{"compound": "Sr2Ca4P3At3", "space_group": "C2/m, monoclinic", "method": "r2SCAN+D3(BJ)", "remark": "doubtful: it includes the strain energy of another functional's geometry", "formation energy [eV/atom]": -1.7}